compound	space group	system	experimental value	functional	remark	result
Na2MnCoAs2	P-4m2	neutral Na vacancy, 24-atom cell, from the pure elements	-	DFT-PBEsol	doubtful	formation energy E_f 0.71 eV
GaAlAsP	Cm	(010) surface, 11.8 Å film	-	DFT (r2SCAN)	-	electron affinity (EA) 4.18 eV
mercury zinc telluride HgZnTe2	P-4m2, no. 115	neutral Zn interstitial (Zn_i), 32-atom cell	-	DFT-PBEsol	-	theoretical energy gap between occupied and unoccupied states 0.000 eV
strontium calcium fluoride SrCa2F6	Immm, no. 71	(110) face, 9.8 Å film	-	HSE06@PBE	-	theoretical minimum direct energy gap 8.531 eV
MnPdTe2	P-3m1	(11-20) surface, 8.3 Å film	-	PW91	-	net spin moment 0.88 μ_B/atom
4H-SiC	P63mc	(10-10) surface, 10.7 Å film, hydrogen-capped	-	DFT (r2SCAN)	doubtful: it includes the strain energy of another functional's geometry	γ (relative to bulk and molecular H2) -0.018 J m⁻²
rubidium ruthenium germanide RbRu2Ge2	Fddd, no. 70	(010) face, 10.6 Å film	-	DFT-PBE	-	nearest-neighbor distance averaged over all atoms 2.588 Å; slab thickness between the outermost nuclei 9.089 Å; minimum interatomic distance 2.388 Å
indium aluminum nitride InAlN2	Pna21, no. 33	-	Al0.5In0.5N (alloy, wurtzite, P63mc): optical gap 2.56 eV (film, sputtered on sapphire, degenerate n-type 10^20-10^21 cm-3, Burstein-Moss shifted)	DFT-PBEsol	-	theoretical electronic band gap 1.59 eV
TaWTe3S	-	sheet	-	DFT (r2SCAN)	-	nearest-neighbor distance averaged over all atoms 2.593 Å; distance between the outermost atomic planes 3.758 Å; a-axis length 3.541 Å; cell length b 6.137 Å; mean interatomic distance between sulfur and its 3 nearest neighbouring atoms 2.423 Å; mean interatomic distance between tellurium and its 3 nearest neighbouring atoms 2.779 Å
CaWO4 (calcium tungsten oxide)	I41/a, no. 88	(001) face, 8.6 Å film	-	SCAN	doubtful: it includes the strain energy of another functional's geometry	surface energy γ 0.63 J m⁻²
B2CSe	-	ultrathin sheet	-	DFT (LDA)	doubtful	electron affinity (EA) 4.09 eV
KNa4CuSb2	R-3m	-	-	DFT-PBEsol	-	formation energy per atom -0.33 eV per atom
Na3HF2	C2/m, no. 12	(001) face, 12.7 Å film	-	DFT-PBE	-	theoretical electronic band gap 3.88 eV
Mo (molybdenum)	-	Ta at a substitutional site (Ta_Mo), 1 in 32	-	DFT-PBE	-	electronic DOS in a window of about ±0.4 eV centered on the Fermi energy 0.624 states/eV per atom
Al2PSb	R3m, no. 160	(11-20) face, 8.3 Å film	-	DFT-PBE	-	nearest-neighbor distance averaged over all atoms 2.441 Å; slab thickness between the outermost nuclei 7.330 Å; minimum interatomic distance 2.347 Å
CdSnI3Br	Cm, no. 8	ultrathin sheet, 2 layers	-	rev-vdW-DF2	-	hole effective mass mh* harmonically averaged over directions 0.834 mₑ
WSeTe	R3m, no. 160	ultrathin sheet, 1 layer	-	PBE+D3(BJ)	doubtful	electron affinity (EA) 3.81 eV
Al13Os4	P-1	Sn substituting for Al (site 7 of 7), 1 in 26	-	SevenNet-l3i5 (machine-learned potential)	-	energy of substitution 1.34 eV
4H-Cu	P63/mmc	(0001) surface, 10.4 Å film	Cu (Fm-3m): mean surface energy 1.65 J/m² (solid-vapour)	EAM (force field)	-	surface energy γ 1.22 J m⁻²
Ga3As2Sb	Cc	(010) surface, 10.7 Å film	-	MACE-MPA-0+D3(BJ) (machine-learned potential)	-	surface energy γ 0.70 J m⁻²
cooperite (platinum monosulfide)	-	(101) face, 18.1 Å film	-	hybrid DFT (HSE06)	-	electron affinity (EA) 4.72 eV
Co-Fe compound Co3Fe	Pm-3m, no. 221	neutral Co monovacancy (V_Co), 32-atom cell, Fe-rich	-	DFT-PBEsol	-	formation energy E_f 1.99 eV
hafnium titanium tin oxide Hf2TiSnO8	Cm, no. 8	-	-	DFT-PBEsol	-	volume 13.2 Å³ per atom
Mg2Hf2ZrTiO10	Cm	-	-	DFT (r2SCAN)	doubtful: it includes the strain energy of another functional's geometry	energy of mixing ΔE_mix (reference states: MgHfTiO5 and MgHfZrO5, both in space group Amm2) 3.170 meV atom⁻¹